Calculated properties

CdFrLiSeTe (C2221)
functional: PET-MAD-S 1.6+D3(BJ) (machine-learned potential)
ΔE_f: -1.13 eV per atom

CaPdTe (F-43m)
functional: PET-OMat-S (machine-learned potential)
ΔE_f: -1.07 eV per atom

FI5P3Rh3 (P31m)
functional: LDA
ΔE_f: -0.75 eV per atom

AlGa2NP2 (Imm2)
functional: r2SCAN
ΔE_f: -0.56 eV per atom

Sb2Se3Sn2Te2 (Cm)
functional: HSE06
ΔE_f: -0.21 eV per atom

Mg5PdZn (P4/mmm)
functional: PBEsol
ΔE_f: -0.21 eV per atom

NiTi2W (Fm-3m)
functional: HSE06
ΔE_f: -0.10 eV per atom

HgPb2S3 (Cmcm)
functional: r2SCAN
ΔE_f: -0.48 eV per atom